DFT results

formula & symmetry & case & functional & result \\
\hline
bare zinc-blende ZnS(110) & - & S atom (bonded to H and C, and to Zn of the surface) of intact adsorbed EtSH, surface coverage 0.82 nm⁻² & r2SCAN on r2SCAN+rVV10 geometries & Q_Bader of S (ground state) -0.03 e; Bader charge on S in the core-hole state, including the charge of the hole -0.09 e; core-hole-induced increase in the adsorbate's Bader electron count (overestimates CT) 0.26 \\
zinc-blende GaP & F-43m & defect pair of magnesium incorporated on the gallium sublattice and sulfur incorporated on the phosphorus sublattice, charge 0, atom: S with 3 Ga at 2.41 Å and 1 Mg at 2.47 Å, part of the defect & DFT-r2SCAN & QTAIM atomic charge of S in the ground state -1.03 e \\